crystal & symmetry & theory & result & experimental value \\
\hline
Cs$_2$PoF$_6$ & Fm$\bar{3}$m & DFT (r2SCAN) & density 4.73 g/cm³; energy above competing phases 50 meV/atom; cohesive energy 3.66 eV/atom & - \\
V$_2$O$_3$F & C2/m & r2SCAN+U & density 4.38 g/cm³ & V2O3F (rutile, P42/mnm): density = 4.57 g/cm³ (X-ray density, X-ray cell) \\
calcium manganese oxide Ca$_5$Mn$_2$O$_7$ & P$\bar{1}$ & r2SCAN+U & density 3.87 g/cm³; energy above competing phases 20 meV/atom & - \\
K$_2$InH$_2$(BH$_4$) & P2$_1$/m & DFT (r2SCAN) & density 2.11 g/cm³; energy above competing phases 18 meV/atom; cohesive energy 2.78 eV/atom & - \\
CsPbO(CO$_3$) & P1 & DFT (r2SCAN) & density 5.59 g/cm³; energy above competing phases 57 meV/atom; cohesive energy 4.71 eV/atom & - \\
silver titanium fluoride AgTiF$_6$ & C2 & r2SCAN+U & density 3.92 g/cm³; energy above competing phases 54 meV/atom & - \\
dysprosium scandium germanide DyScGe & I4/mmm & DFT (r2SCAN) & density 6.71 g/cm³; energy above competing phases -23 meV/atom; states at Fermi level 0.55 per eV per atom & - \\
lanthanum palladium germanide La$_3$Pd$_4$Ge$_4$ & Immm & DFT (r2SCAN) & density 8.00 g/cm³; energy above competing phases -4 meV/atom; cohesive energy 4.94 eV/atom; states at Fermi level 0.64 per eV per atom & - \\
lithium strontium palladium hydride LiSr$_2$PdH$_6$ & Fm$\bar{3}$m & DFT (r2SCAN) & density 4.30 g/cm³; energy above competing phases 85 meV/atom; cohesive energy 2.84 eV/atom; states at Fermi level 0.19 per eV per atom & - \\
TlBaO2Br & P4mm & r2SCANh & density 6.26 g/cm³; energy above competing phases 121 meV/atom & - \\
potassium iron ruthenium oxide K$_4$Fe$_3$RuO$_8$ & P$\bar{4}$ & DFT (r2SCAN) & density 3.56 g/cm³; energy above competing phases 104 meV/atom; cohesive energy 4.48 eV/atom & - \\
KGaSn2S6 & P1 & r2SCAN+rVV10 & density 3.44 g/cm³; energy above competing phases 42 meV/atom; cohesive energy 3.71 eV/atom & - \\
Gd-Ni compound Gd$_3$Ni$_2$ & C2/m & DFT (r2SCAN) & density 8.49 g/cm³; energy above competing phases -5 meV/atom; cohesive energy 4.53 eV/atom; states at Fermi level 0.84 per eV per atom & - \\
As$_4$O$_4$F$_{12}$ & P$\bar{1}$ & r2SCAN+D4 & density 3.71 g/cm³ & - \\
scandium titanium chloride ScTi$_2$Cl$_6$ & C2 & r2SCAN+U+rVV10 & density 2.90 g/cm³ & - \\
lanthanum indate (LaInO$_3$) & R3c & DFT (r2SCAN) & density 7.01 g/cm³; cohesive energy 5.74 eV/atom & - \\
SrCd2TeO6 & P21 & r2SCAN+rVV10 & density 6.84 g/cm³; energy above competing phases 20 meV/atom; cohesive energy 4.21 eV/atom & - \\
CaMnN & P42/mmc & DFT (r2SCAN) & density 3.74 g/cm³; energy above competing phases 12 meV/atom; cohesive energy 4.17 eV/atom; states at Fermi level 0.13 per eV per atom & - \\
Co$_2$MnFe$_2$HfO$_8$ & C2/m & r2SCAN+U & density 6.09 g/cm³ & - \\
BaBiO$_2$Br & C2/m & vdW-DF3-opt2 & density 6.60 g/cm³; energy above competing phases 31 meV/atom & - \\
Cs$_2$AuICl$_6$ & I4/mmm & r2SCAN+rVV10 & density 3.95 g/cm³; energy above competing phases 25 meV/atom; cohesive energy 2.72 eV/atom & - \\
scandium hydride Sc$_4$H$_7$ & P$\bar{4}$3m & DFT (r2SCAN) & density 2.87 g/cm³; energy above competing phases 11 meV/atom; cohesive energy 3.65 eV/atom; states at Fermi level 0.19 per eV per atom & - \\
cadmium manganese tungsten iodide CdMnWI$_7$ & C2 & r2SCAN+U+rVV10 & density 5.63 g/cm³ & - \\
chromium diboride (CrB$_2$) & P6$_3$/mmc & DFT (r2SCAN) & density 5.76 g/cm³; energy above competing phases 471 meV/atom; cohesive energy 5.17 eV/atom; states at Fermi level 0.46 per eV per atom & CrB2 (P6/mmm): density = 5.15 g/cm³ \\